Calculated properties

Σ75 (7-51)[11-2] symmetric tilt grain boundary in rock-salt TiN; PBEsol + Landauer transport (remark: the same calculation in r2SCAN missed its lab check on pure metals' clean boundaries); specific resistance 0.794 fΩ m²; mean electron reflection probability 49.9 %; Landauer conductance per area 0.6288 ×10¹⁵ S/m²
the fcc Cu(111) / P63/mmc Al3Ir(11-20) junction, listed from the bottom up, matched at 21:2 surface cells, strained by up to 2.6%, close-packed rows parallel; LAK + Landauer transport (remark: the same calculation in r2SCAN missed its lab check on sharp joins of pure metals; an idealized interface); specific resistance 4.82 fΩ m²; mean electron reflection probability (incident from the lower Cu) 87.7 %; mean electron reflection probability (incident from the upper Al3Ir) 44.4 %; Landauer conductance per area 0.1370 ×10¹⁵ S/m²
Σ39 (752)[-111] symmetric tilt grain boundary in bcc Nb; r²SCAN + Landauer transport (remark: this method missed its lab check); specific resistance 0.582 fΩ m²; mean electron reflection probability 52.2 %; Landauer conductance per area 0.8969 ×10¹⁵ S/m²
bcc Mo(110) / 7.2 O atoms per nm² / hcp Ru(0001) junction, bottom-to-top order, 14:15 surface-cell match, maximum strain 1.4%, 11° twist between close-packed rows of successive crystals; PBEsol + Landauer transport (remark: the same calculation in r2SCAN missed its lab check on sharp joins of pure metals; an idealized interface); specific resistance 1.37 fΩ m²; mean electron reflection probability (incident from the lower Mo) 60.7 %; mean electron reflection probability (incident from the upper Ru) 71.0 %; Landauer conductance per area 0.4797 ×10¹⁵ S/m²
(42-61) twin boundary in WC-type WC; PBEsol + Landauer transport (remark: the same calculation in r2SCAN missed its lab check on pure metals' clean boundaries; a lower structure may exist); specific resistance 7.71 fΩ m²; mean electron reflection probability 70.0 %; Landauer conductance per area 0.09077 ×10¹⁵ S/m²
Σ19 (116)[1-10] symmetric tilt grain boundary in bcc V; PBEsol + Landauer transport (remark: the same calculation in r2SCAN missed its lab check; its magnetic state is unsure); specific resistance 0.573 fΩ m²; mean electron reflection probability 56.0 %; Landauer conductance per area 0.9772 ×10¹⁵ S/m²
(314̄1) TB in hcp-Ti; PBEsol + Landauer transport (remark: the same calculation in r2SCAN missed its lab check; may depend on the cell's size; its magnetic state is unsure); specific resistance 2.71 fΩ m²; mean electron reflection probability 63.0 %; Landauer conductance per area 0.2326 ×10¹⁵ S/m²
the hcp Ru(0001) / C40 TaSi2(0001) junction, listed from the bottom up, matched at 3:1 surface cells, strained by up to 1%, close-packed rows parallel; PBEsol + Landauer transport (remark: the same calculation in r2SCAN missed its lab check on sharp joins of pure metals; an idealized interface); specific resistance 3.14 fΩ m²; mean electron reflection probability (incident from the lower Ru) 87.7 %; mean electron reflection probability (incident from the upper TaSi2) 41.4 %; Landauer conductance per area 0.2053 ×10¹⁵ S/m²
Re(hcp)/W(bcc) interface in the (0001)/(110) orientation, bottom-to-top order, 15:14 surface-cell match, maximum strain 0.7%, 11° twist between close-packed rows of successive crystals; PBEsol + spin-orbit coupling + Landauer transport (remark: the same calculation in r2SCAN missed its lab check; an idealized interface; may not be converged); specific resistance 1.54 fΩ m²; mean electron reflection probability (incident from the lower Re) 64.5 %; mean electron reflection probability (incident from the upper W) 50.4 %; Landauer conductance per area 0.3741 ×10¹⁵ S/m²
contact between two (110) faces of MoSi₂ in the C11b structure separated by 11.3 nitrogen atoms per square nanometre, stacking from bottom to top, close-packed rows parallel; LAK + Landauer transport (remark: the same calculation in r2SCAN missed its lab check on sharp joins of pure metals; an idealized interface; sensitive to the cell, as the crystal has few channels; a lower structure may exist); specific resistance 42.2 fΩ m²; mean electron reflection probability 81.5 %; Landauer conductance per area 0.01931 ×10¹⁵ S/m²
Σ39 (111) twist grain boundary in fcc Al; PBEsol + Landauer transport (remark: the same calculation in r2SCAN missed its lab check); specific resistance 0.246 fΩ m²; mean electron reflection probability 26.6 %; Landauer conductance per area 1.081 ×10¹⁵ S/m²
Σ5 (430)/(100)[001] asymmetric tilt grain boundary in fcc Au; LAK + Landauer transport (remark: the same calculation in r2SCAN missed its lab check); specific resistance 0.260 fΩ m²; mean electron reflection probability (incident from the (430) grain) 20.1 %; mean electron reflection probability (incident from the (100) grain) 17.4 %; Landauer conductance per area 0.7195 ×10¹⁵ S/m²
Σ59 (7-13)[11-2] symmetric tilt grain boundary in CsCl-type IrAl; r²SCAN + Landauer transport (remark: this method missed its lab check on pure metals' clean boundaries; may not be converged); specific resistance 7.59 fΩ m²; mean electron reflection probability 70.4 %; Landauer conductance per area 0.09273 ×10¹⁵ S/m²
asymmetric 71° grain boundary (1 0 1)/(-4 3 -5) in D022 Al3Ti; PBEsol + Landauer transport (remark: the same calculation in r2SCAN missed its lab check on pure metals' clean boundaries); specific resistance 2.70 fΩ m²; mean electron reflection probability (incident from the (1 0 1) grain) 59.8 %; mean electron reflection probability (incident from the (-4 3 -5) grain) 57.4 %; Landauer conductance per area 0.2173 ×10¹⁵ S/m²
D513 Ni2Al3(11-20) / 7.4 O atoms per nm² / D513 Ni2Al3(11-20) junction, stacking from bottom to top, close-packed rows parallel; LAK + Landauer transport (remark: the same calculation in r2SCAN missed its lab check on sharp joins of pure metals; an idealized interface; a lower structure may exist); specific resistance 3.08 fΩ m²; mean electron reflection probability 62.9 %; Landauer conductance per area 0.2040 ×10¹⁵ S/m²
FeB-type TiSi 93° (1̄ 1̄ 0)/(1 4 3̄) asymmetric GB; LAK + Landauer transport (remark: the same calculation in r2SCAN missed its lab check on pure metals' clean boundaries; a lower structure may exist; may not be converged); specific resistance 5.78 fΩ m²; mean electron reflection probability (incident from the (-1 -1 0) grain) 58.0 %; mean electron reflection probability (incident from the (1 4 -3) grain) 58.6 %; Landauer conductance per area 0.1009 ×10¹⁵ S/m²